Simulation summary

| Compound | System | Functional | Remark | Result |
|---|---|---|---|---|
| clean C54 TiSi2(001) surface | C atom (bonded to 2 H, C and S) of intact adsorbed BuSH, surface coverage 0.64 nm⁻² | r²SCAN on r²SCAN+rVV10 geometries | the thin slab distorts; the surface is metastable, as it has a lower form | atoms-in-molecules (AIM) charge on C in the ground state -0.10 e; Bader charge on C in the core-hole state, including the charge of the hole -1.08 e; number of electrons gained by the adsorbate on core-hole formation from Bader analysis, which overestimates the charge transfer 0.65 |
| SiO2 on Si(001) (model 2) | Si dangling bond (backed by three Si, a centre of the Pb family) near the interface, 1.2 Å into the Si from interface 2, total charge 0, reaction: Si-H + HF → Si-F + H2 | r²SCAN+rVV10 | one path at one site in one model; the products have a lower arrangement; not checked against measurements | final-state energy relative to the isolated neutral passivated site and gas-phase HF -0.53 eV |
| gaseous Ru(CO)3(N2) | name: tricarbonyl(dinitrogen)ruthenium | PBE0-D3(BJ)//ωB97X-D3(BJ) | not checked against measurements | vertical ionization energy 8.08 eV; adiabatic IP 7.36 eV; VEA 1.23 eV; EA_ad 1.63 eV; first VDE of the corresponding monoanion 2.10 eV |
| Si2/NiAl(110) with mixed Al/Ni termination | - | RPBE//rev-vdW-DF2 | the same calculation in rev-vdW-DF2 missed its lab check | formation energy relative to SiH4(g) and H2(g) 0.25 eV |
| an isolated pair of neutral V and Ag atoms | lowest electronic state found, relative to the separate atoms | scalar-relativistic LDA | not checked against measurements | interaction energy ΔE_int at 0.25 Å 11002.6 eV; interaction energy ΔE_int at 0.3 Å 7147.1 eV; interaction energy ΔE_int at 0.35 Å 4799.2 eV; interaction energy ΔE_int at 0.4 Å 3351.6 eV; interaction energy ΔE_int at 0.45 Å 2409.3 eV; interaction energy ΔE_int at 0.5 Å 1779.3 eV |
| 4H-CSi | substitutional S on the C site (S_C), lowest-energy configuration for each charge state | r2SCAN | not checked against measurements | relaxation volume in charge state +1 with the Fermi level at the valence band maximum 10.4 Å^3; relaxation volume ΔV_rel of the +1 charge state, Fermi energy at the conduction band edge 10.7 Å^3; linear strain dependence of the formation energy under in-plane biaxial tension on (001), defect charge +1, Fermi level pinned at the valence band edge -313 meV/%; lowest slope of formation energy vs. tensile strain among defect orientations, uniaxial stress along [100], charge +1, Fermi level at the valence band maximum -130 meV/%; max ∂E_form/∂ε for [100] uniaxial stress, tension positive, maximum taken over orientations, charge state q = +1, εF = VBM -116 meV/% |
| bond scission of adsorbed Zn(C2H5)F that gives Zn(C2H5)* and F* on rhodium (111) | - | harmonic transition-state theory on RPBE//rev-vdW-DF2 | - | log10(kf/s⁻¹) at 200 °C 11.3; log10(kf/s⁻¹) at 300 °C 11.6; log10(kf/s⁻¹) at 400 °C 11.8; log10(k_rev/s⁻¹) at 300 °C, per site at unit coverages 11.7; log10 of the fraction of gas-phase collisions with the surface that lead to reaction at 300 °C -1.9 |
| gaseous Co(NH2)(chd)⁺ | quartet, cation of: amido(1,3-cyclohexadiene)cobalt | ωB97M-V//ωB97X-D3(BJ) | the doublet is spin-contaminated, so the true gap may differ much; a ground state's spin is unsure | Eel(doublet) − Eel(quartet) 0.19 eV |
| oxygen vacancy point defect in non-crystalline InGaZnO4 | model 6 (168 atoms/cell), Fermi level at EC, reservoir ½O2 | HISS | a learned potential made the glass; not checked against measurements | minimum formation energy among the sites for charge +2 3.22 eV; minimum formation energy among the sites for charge 0 3.13 eV |
| borophosphosilicate glass (BPSG) with 3 B and 2 P atoms per 14 Si atoms (Si28B6P4O75 cell) | reaction P=O + HF → P(F)-OH of one molecule with one P=O bond, at one 1.45 Å bond picked as typical, with the attacked P bonded to O at 1.45, O at 1.57, O at 1.57 and O at 1.58 Å, and the double bond's O to P at 1.45 Å, the 2nd of 2 such, in the product | r²SCAN+rVV10 | the glass is a bond-switching model | distance from the attacked P to the double bond's O 1.59 Å; distance of the molecule's fluorine atom from the attacked phosphorus atom 1.66 angstrom; distance of the transferred hydrogen atom from the molecule's fluorine atom 2.06 angstrom; distance from the double bond's O to the transferred H 0.97 Å |
| gas-phase dissociative ionization e⁻ + Nb(NMe2)5 → Nb(NMe2)4⁺ + NMe2 + 2 e⁻ | - | ωB97M-V//ωB97X-D3(BJ) | not checked against measurements | 0 K thermochemical threshold energy 7.05 eV |
| gas-phase dissociative electron attachment e⁻ + SbMe2(NCO) → SbMe2⁻ + NCO | - | B2GP-PLYP-D3(BJ)//ωB97X-D3(BJ) | not checked against measurements | 0 K thermochemical threshold energy 2.84 eV |
| gas-phase dissociation Se(NH2)(OiPr) → Se(NH2) + OiPr | - | PBE0-D3(BJ)//ωB97X-D3(BJ) | not checked against measurements | BDE(0 K) 2.16 eV |
| β-Si3N4(0001) with 6.0 NH2 and 6.0 NH per nm² | band of the antisymmetric N-H stretch of weakly hydrogen-bonded NH2 bonded to Si (one mode per cell) at the reacting site before the step N-H* + SiH2I2 → N-SiH2I* + HI, 1.5 nm² cell | PBEsol | such values missed their lab check in r2SCAN+rVV10 | ν̃_harm 3509 cm⁻¹ |
| clean Si-Co-Si trilayer-terminated CoSi2(111) | surface Si atom (bonded to 3 Co and 2 Si, and to N of the adsorbate; 0.1 Å above the adsorbate-free surface's top heavy atom; one of 3 alike) beside intact adsorbed Zr(NMe2)4, surface coverage 0.91 nm⁻² | PBEsol ΔSCF on r²SCAN+rVV10 geometries | its lab check passed, but had no case like this | Si 2p3/2 core-level binding energy (CLBE, Fermi-level reference, aligned to one measured peak) 99.54 eV; Si 2p3/2 chemical shift referenced to the substrate's own Si 2p3/2 line -0.04 eV |
| gas-phase dissociation Al(NMe2)3 → Al(NMe2)2 + NMe2 | - | B2GP-PLYP-D3(BJ)//ωB97X-D3(BJ) | not checked against measurements | BDE(0 K) 3.97 eV |